* Rh6CoNiAl8 (space group I4/mmm), -1.5% biaxial strain in the (001) plane: PBEsol average DOS within approximately ±0.4 eV of the Fermi level 0.369 states/eV per atom, strain-induced change in total energy 6.065 meV atom⁻¹, mean biaxial stress (tension positive) -4.423 GPa
* orthorhombic TaCo6Si5 (space group Cmmm, No. 65), under an applied pressure of 6 GPa: PBEsol average DOS within approximately ±0.4 eV of the Fermi level 0.700 states/eV per atom
* trigonal PdAuAl2 (space group P-3m1, No. 164): HSE03 average DOS within approximately ±0.4 eV of the Fermi level 0.368 states/eV per atom
* rhombohedral Co2Pt5Ge3Si5 (space group R3m, No. 160): PBEsol average DOS within approximately ±0.4 eV of the Fermi level 0.548 states/eV per atom
* TaW3SSe7 (space group P3m1), -1.5% uniaxial strain along [11-20], other dimensions held: r2SCAN+rVV10 average DOS within approximately ±0.4 eV of the Fermi level 0.201 states/eV per atom
* orthorhombic Hf5ZrMnMg5 (space group Imm2, No. 44): GAM average DOS within approximately ±0.4 eV of the Fermi level 0.645 states/eV per atom
* TiNb11 (space group Cmmm), -3% uniaxial strain along [100]: r2SCAN+SOC average DOS within approximately ±0.4 eV of the Fermi level 1.380 states/eV per atom
* tetragonal CoPt4Fe3 (space group I4/mmm, No. 139): PBEsol (remark: not the ground state; doubtful: the cells may be in different spin or electronic states, so their differences needn't come from the stated change) average DOS within approximately ±0.4 eV of the Fermi level 0.812 states/eV per atom, spin polarization near the Fermi level -34.92 %, largest local spin magnetic moment μ_spin 3.008 μ_B
* monoclinic TaNiPt (space group C2/m, No. 12): LDA (remark: doubtful: the average over energy may be far from the value at the Fermi level itself, and can even change the other way) average DOS within approximately ±0.4 eV of the Fermi level 0.481 states/eV per atom
* La2Cu2O5 (space group P42/m): BEEF-vdW average DOS within approximately ±0.4 eV of the Fermi level 0.394 states/eV per atom
* Ta3Nb4Co6 (space group R-3m), +1.5% biaxial strain in the (0001) plane: PBEsol average DOS within approximately ±0.4 eV of the Fermi level 1.038 states/eV per atom, strain-induced change in total energy 7.364 meV atom⁻¹, mean biaxial stress (tension positive) 5.941 GPa
* trigonal W2MoSiC4 (space group P3m1, No. 156), ordering with P3m1 symmetry, 40% of pairs unlike: PBEsol average DOS within approximately ±0.4 eV of the Fermi level 0.548 states/eV per atom, energy relative to the P3m1 ordering with 20% unlike pairs -1.467 meV atom⁻¹
* orthorhombic Mo2ReSnS8 (space group Amm2, No. 38): r2SCAN average DOS within approximately ±0.4 eV of the Fermi level 0.268 states/eV per atom
* hexagonal HfNbMo2S8 (space group P-6m2, No. 187): HSE06+D3(BJ) average DOS within approximately ±0.4 eV of the Fermi level 0.207 states/eV per atom
* orthorhombic Y2ScZn6Al6 (space group Fmmm, No. 69), -2.4% [001] uniaxial strain: HISS average DOS within approximately ±0.4 eV of the Fermi level 0.198 states/eV per atom, strain-induced change in total energy 5.938 meV atom⁻¹, stress along the uniaxial loading direction (positive for tension) -4.432 GPa
* monoclinic MnSnSe4 (space group P2/m, No. 10), +−+− spin arrangement: rVV10 average DOS within approximately ±0.4 eV of the Fermi level 0.407 states/eV per atom, largest local spin magnetic moment μ_spin 2.817 μ_B
* orthorhombic Ti6NbAl5 (space group Cmmm, No. 65), under biaxial strain of +2.4% in the (010) plane: rVV10 average DOS within approximately ±0.4 eV of the Fermi level 0.934 states/eV per atom
* trigonal La9Ni2Sn3 (space group P-3m1, No. 164): PBEsol average DOS within approximately ±0.4 eV of the Fermi level 1.002 states/eV per atom
* tetragonal Ru4CoPtAl6 (space group P4/mmm, No. 123), under biaxial strain of +0.5% in the (001) plane: r2SCAN average DOS within approximately ±0.4 eV of the Fermi level 0.568 states/eV per atom, strain-induced change in total energy 0.705 meV atom⁻¹, mean biaxial stress (tension positive) 1.873 GPa
* orthorhombic Zr2MnRh (space group Immm, No. 71): r2SCAN average DOS within approximately ±0.4 eV of the Fermi level 0.489 states/eV per atom, energy relative to the P4/mmm ordering with 33% unlike pairs 43.02 meV atom⁻¹
* tetragonal Ba3Bi2S7 (space group I4/mmm, No. 139): r2SCAN average DOS within approximately ±0.4 eV of the Fermi level 0.383 states/eV per atom
* α-NaHg, under an applied pressure of 1 GPa: optB88-vdW average DOS within approximately ±0.4 eV of the Fermi level 0.374 states/eV per atom
* Ti2S2TeSe (space group Pmc21): rev-vdW-DF2 average DOS within approximately ±0.4 eV of the Fermi level 0.405 states/eV per atom
* Al3B3N4As2 (space group P3m1), -0.5% biaxial strain in the (0001) plane: rSCAN average DOS within approximately ±0.4 eV of the Fermi level 0.093 states/eV per atom
* triclinic SnCdGe2As4 (space group P1, No. 1): LDA average DOS within approximately ±0.4 eV of the Fermi level 0.227 states/eV per atom
* monoclinic Sr4Ni3AuIn4 (space group Pm, No. 6): optPBE-vdW average DOS within approximately ±0.4 eV of the Fermi level 0.620 states/eV per atom
* TaTi3Si4C8 (space group R3m), at 4 GPa: r2SCAN+SOC average DOS within approximately ±0.4 eV of the Fermi level 0.162 states/eV per atom
* orthorhombic HfV2C2 (space group Imm2, No. 44): r2SCAN average DOS within approximately ±0.4 eV of the Fermi level 0.553 states/eV per atom, energy relative to the Immm ordering 186.4 meV atom⁻¹
* monoclinic Ti5Co2 (space group C2/c, No. 15), -2% [010] uniaxial strain: PBEsol (remark: doubtful: the average over energy may be far from the value at the Fermi level itself, and can even change the other way) average DOS within approximately ±0.4 eV of the Fermi level 1.057 states/eV per atom
* trigonal Nb2Re2S5Te3 (space group P3m1, No. 156), under biaxial strain of -2% in the (0001) plane: LDA average DOS within approximately ±0.4 eV of the Fermi level 0.689 states/eV per atom
* orthorhombic Fe5PdNi6 (space group Immm, No. 71): PBEsol average DOS within approximately ±0.4 eV of the Fermi level 0.838 states/eV per atom, spin polarization near the Fermi level -42.18 %, largest local spin magnetic moment μ_spin 2.744 μ_B
* orthorhombic La2BiTe (space group Cmme, No. 67), under biaxial strain of +0.75% in the (001) plane: r2SCAN+SOC average DOS within approximately ±0.4 eV of the Fermi level 0.526 states/eV per atom